NaCaP (space group F-43m, no. 216) by PBE => enthalpy of formation -0.84 eV/atom
Mn2Fe3Ge2 (space group R3m, no. 160) by PBE => enthalpy of formation -0.06 eV/atom
Na3Li(SO4)2 (space group C2) by PBEsol => enthalpy of formation -1.89 eV/atom
Ni3MnO4 (space group I4/mmm) by r2SCAN+U => enthalpy of formation -1.40 eV/atom